Computed values

Task: estimate the rev-vdW-DF2 result for CH2CH2OH adsorbed on Rh(111) precovered with 9.9 CO per nm² (1.01 nm² cell).
Answer: d_min(C–Rh), adsorbate C to surface Rh 2.12 Å, d_min(O–Rh), adsorbate O to surface Rh 2.18 Å, longest C–H bond in the adsorbed species 1.11 Å, C–C bond length in the adsorbate 1.49 Å, carbon–oxygen bond length in the adsorbate 1.45 Å and oxygen–hydrogen bond length in the adsorbate 0.99 Å